DFT results

When Pt3NiV2Si6 (space group #42) is calculated with optPBE-vdW (remark: doubtful: it includes the strain energy of another functional's geometry), the ΔE_mix vs. P-4m2 VNi2Si3 and P-4m2 VPt2Si3 is 7.912 meV atom⁻¹.
We ran r2SCAN meta-GGA on PtNi3V2Si6 (space group #42) (remark: doubtful: the reference from which the result counts may be unsound) and found that its ΔE_mix vs. P-4m2 VNi2Si3 and P-4m2 VPt2Si3 is 4.669 meV atom⁻¹.